Within PBEsol, RuPt4Ni3 (I4/mmm) is found to have a computed E<sub>g</sub> of 0.00 eV.